First-principles data

According to HSE06 hybrid DFT, a hydrogen–aluminum defect pair (H(i)–Al(Si)) in 3C-silicon carbide (F-43m) (remark: shallow levels aren't counted) has a sole stable charge state q of 0 e.
According to HSE06 hybrid DFT, a tin–indium defect pair (Sn(Ga)–In(Ga)) in ZB gallium arsenide (remark: shallow levels aren't counted) has a sole stable charge state q of 1 e.
At the HSE06 hybrid DFT level, a carbon–arsenic defect pair (C(Si)–As(Si)) in zincblende Si0.5Ge0.5 (alloy with ordered site occupancy) (remark: As_Si–C_Si(+1) can rearrange into a lower defect; shallow levels aren't counted) shows a sole stable charge state q of 1 e.
According to HSE06 hybrid DFT, a fluorine–fluorine defect pair (F(O)–F(O)) in rutile tin dioxide (remark: shallow levels aren't counted) has a sole stable charge state q of 2 e.
According to HSE06 hybrid DFT, Al on Ga's site next to F on O's site in InGaZnO4 (P2/m) (an ordered alloy) (remark: shallow levels aren't counted) has a sole stable charge state q of 1 e.
According to HSE06 hybrid DFT, an oxygen–molybdenum defect pair (O(S)–Mo(W)) in 2H-tungsten disulfide (P6_3/mmc) (remark: shallow levels aren't counted) has a sole stable charge state q of 0 e.
At the HSE06 hybrid DFT level, a scandium–germanium defect pair (Sc(Ga)–Ge(Ga)) in wurtzite gallium nitride (remark: shallow levels aren't counted) shows a sole stable charge state q of 1 e.
According to HSE06 hybrid DFT, an oxygen–oxygen defect pair (O(S)–O(S)) in 2H-molybdenum disulfide (remark: shallow levels aren't counted) has a sole stable charge state q of 0 e.
At the HSE06 hybrid DFT level, Be on B's site in BN (F-43m) (remark: shallow levels aren't counted) shows a sole stable charge state q of -1 e.
At the HSE06 hybrid DFT level, a sodium–chlorine defect pair (Na(Zn)–Cl(S)) in zincblende zinc sulfide (remark: shallow levels aren't counted) shows a sole stable charge state q of 0 e.
According to HSE06 hybrid DFT, an indium–chlorine defect pair (In(Zn)–Cl(O)) in B4 zinc oxide (remark: shallow levels aren't counted) has a sole stable charge state q of 2 e.
At the HSE06 hybrid DFT level, a sodium–fluorine defect pair (Na(Sn)–F(O)) in alpha-tin monoxide (remark: shallow levels aren't counted) shows a sole stable charge state q of 0 e.